{"compound": "2H-MoS2 (P63/mmc) with Br on 2.08% of the S sites (7.7×10²⁰ cm⁻³)", "system": "bulk layered crystal, periodic array of neutral dopants, at the undoped r2SCAN+rVV10 lattice, site symmetry 3m, no spin-orbit coupling", "method": "TASK on r2SCAN+rVV10 geometries", "remark": "not checked against measurements; another form is close in energy, and other methods may prefer it; its carriers are neither clearly free nor bound", "calculated mean height above the valence band edge of the majority-spin impurity band in the forbidden gap [eV]": 1.08, "calculated offset from the valence band maximum to the bottom of the majority-spin in-gap dopant band [eV]": 0.88, "calculated top of the spin-up (majority) in-gap impurity band, referenced to the valence band top [eV]": 1.17, "occupation of the spin-up (majority) impurity band in the bandgap [%]": 49, "dopant (Br) contribution to the spin-majority defect band in the gap [%]": 8, "combined contribution of the sites adjacent to the Br dopant to the spin-majority defect band in the gap [%]": 60}
{"compound": "2H-MoSe2 (P63/mmc) substitutionally doped with technetium to 6.7×10²⁰ cm⁻³ (4.17% of the molybdenum sites)", "system": "bulk layered crystal, periodic array of neutral dopants, at the undoped r2SCAN+rVV10 lattice, site symmetry mm2, no spin-orbit coupling", "method": "r2SCAN on r2SCAN+rVV10 geometries", "remark": "not checked against measurements; another form is close in energy, and other methods may prefer it", "calculated mean height above the valence band edge of the majority-spin impurity band in the forbidden gap [eV]": 0.66, "calculated offset from the valence band maximum to the bottom of the majority-spin in-gap dopant band [eV]": 0.50, "calculated top of the spin-up (majority) in-gap impurity band, referenced to the valence band top [eV]": 0.73, "occupation of the spin-up (majority) impurity band in the bandgap [%]": 100, "dopant (Tc) contribution to the spin-majority defect band in the gap [%]": 28, "combined contribution of the sites adjacent to the Tc dopant to the spin-majority defect band in the gap [%]": 14}